DFT results

Compound & Space group & Case & Functional & Calculated smallest direct gap [eV] \\
\hline
GaSnSe3 & P-31m & +1.5% biaxial strain in the (0001) plane, other dimensions held & HISS & 1.226 \\